Computed values

Task: estimate the MS1 result for BaMgBO3F (P-6).
Answer: enthalpy of formation -3.08 eV atom⁻¹

Q: What does r2SCAN+SOC give for Au₂ZnGeS₃Te (#8)?
A: The enthalpy of formation is -0.23 eV atom⁻¹.